{"formula": "C2MoSe2Te", "sg": "P2/m, no. 10", "xc": "LDA", "E_f [eV atom⁻¹]": 0.9}
{"formula": "ordered GaSb0.5As0.5", "sg": "P3m1, no. 156", "case": "P3m1 site ordering, fraction of unlike pairs = 38%", "xc": "GGA-PBE", "remark": "doubtful: it includes the strain energy of another functional's geometry", "E_f [eV atom⁻¹]": -0.2}
{"formula": "CdSnO3 (cadmium metastannate)", "sg": "Cm, no. 8", "xc": "r²SCAN", "E_f [eV atom⁻¹]": -1.5}
{"formula": "Ba2ZnO3", "sg": "C2/c", "xc": "r²SCAN", "remark": "doubtful: it includes the strain energy of another functional's geometry", "E_f [eV atom⁻¹]": -2.4}
{"formula": "CeIr3", "sg": "R-3m, no. 166", "xc": "GGA-PBEsol", "E_f [eV atom⁻¹]": -0.6}
{"formula": "MgO6Zn5", "sg": "P3m1, no. 156", "xc": "SevenNet-0 (machine-learned potential)", "E_f [eV atom⁻¹]": -1.7}
{"formula": "ordered PbHf0.5Ti0.5O3", "sg": "Imm2, no. 44", "xc": "r²SCAN", "E_f [eV atom⁻¹]": -2.7}
{"formula": "NaAg2SbS4", "sg": "I-42m", "xc": "RPBE", "remark": "doubtful: it includes the strain energy of another functional's geometry", "E_f [eV atom⁻¹]": -0.2}
{"formula": "Ruddlesden-Popper Sr2HfO4", "sg": "I4/mmm", "xc": "MS2", "remark": "doubtful: it includes the strain energy of another functional's geometry", "E_f [eV atom⁻¹]": -3.3}
{"formula": "C3N3NbZr5", "sg": "P3m1, no. 156", "xc": "MACE-MPA-0 (machine-learned potential)", "E_f [eV atom⁻¹]": -1.3}
{"formula": "rock-salt niobium carbide", "sg": "Fm-3m, no. 225", "xc": "GGA-PBEsol", "E_f [eV atom⁻¹]": -0.7, "lab value": "formation enthalpy = -138 kJ/mol (298 K)"}
{"formula": "Bi2Mg2Sr", "sg": "P-3m1, no. 164", "xc": "r2SCAN+D3(BJ)", "E_f [eV atom⁻¹]": -0.7}
{"formula": "Ru3Ni", "sg": "P-6m2", "xc": "WC", "E_f [eV atom⁻¹]": 0.1}
{"formula": "phenacite-type germanium nitride", "xc": "TPSS", "remark": "doubtful: it includes the strain energy of another functional's geometry", "E_f [eV atom⁻¹]": 0.0, "lab value": "Ge3N4 (phase not stated): formation enthalpy = -68.2 kJ/mol (298 K)"}
{"formula": "Co3Ir2Ni", "sg": "C2/m, no. 12", "xc": "GGA-PBE", "remark": "doubtful: it includes the strain energy of another functional's geometry", "E_f [eV atom⁻¹]": 0.1}
{"formula": "CdI2", "sg": "R-3m", "xc": "PBE+D3", "E_f [eV atom⁻¹]": -0.8, "lab value": "CdI2 (phase not stated): formation enthalpy = -48 kcal/mol (298 K)"}
{"formula": "HfO6Pb2Sn", "sg": "P4/mmm, no. 123", "xc": "PW91", "remark": "doubtful: it includes the strain energy of another functional's geometry", "E_f [eV atom⁻¹]": -2.0}
{"formula": "Co2MnP2W", "sg": "Pmn2_1, no. 31", "xc": "MACE-MPA-0 (machine-learned potential)", "E_f [eV atom⁻¹]": -0.5}
{"formula": "Cd4PbSe5", "sg": "C2/m, no. 12", "xc": "GGA-PBEsol", "E_f [eV atom⁻¹]": -0.5}
{"formula": "Cl6CuKW", "sg": "F-43m, no. 216", "xc": "SevenNet-0 (machine-learned potential)", "E_f [eV atom⁻¹]": -0.9}
{"formula": "Cd3S2Se", "sg": "P31m, no. 157", "xc": "r²SCAN", "remark": "doubtful: it includes the strain energy of another functional's geometry", "E_f [eV atom⁻¹]": -0.8}
{"formula": "Sn4S5Se3", "sg": "Cm", "case": "Cm order with 54% unlike pairs", "xc": "LDA", "remark": "doubtful: it includes the strain energy of another functional's geometry", "E_f [eV atom⁻¹]": -0.4}
{"formula": "B6Cr12Ni8V3", "sg": "Fm-3m, no. 225", "xc": "GGA-PBE", "E_f [eV atom⁻¹]": -0.2}
{"formula": "Hf2Se6Zr", "sg": "Immm, no. 71", "xc": "r²SCAN", "remark": "doubtful: it includes the strain energy of another functional's geometry", "E_f [eV atom⁻¹]": -1.1}
{"formula": "GeSbScSe2Te2", "sg": "I-4m2, no. 119", "xc": "SevenNet-0 (machine-learned potential)", "E_f [eV atom⁻¹]": -0.5}
{"formula": "ordered Hf0.25Zr0.5Ti0.25S2", "sg": "P3m1, no. 156", "xc": "PET-OMat-S (machine-learned potential)", "remark": "doubtful: it includes the strain energy of another functional's geometry", "E_f [eV atom⁻¹]": -1.5}
{"formula": "ClCsI2Sn", "sg": "P4/mmm, no. 123", "xc": "GGA-PBE", "E_f [eV atom⁻¹]": -1.2}
{"formula": "Ge4Ni2PdPt", "sg": "Pm, no. 6", "xc": "GGA-PBEsol", "E_f [eV atom⁻¹]": -0.4}
{"formula": "CuSnO2", "sg": "P4/nmm", "xc": "rVV10", "E_f [eV atom⁻¹]": -1.0}
{"formula": "AuCu5Sn6", "sg": "C2/m, no. 12", "xc": "PET-OMat-S (machine-learned potential)", "E_f [eV atom⁻¹]": -0.1}
{"formula": "Mn3OPt", "sg": "P-4m2, no. 115", "xc": "r²SCAN", "E_f [eV atom⁻¹]": -1.0}
{"formula": "As2SnTe4", "sg": "I-4m2, no. 119", "xc": "GGA-PBEsol", "E_f [eV atom⁻¹]": 0.0}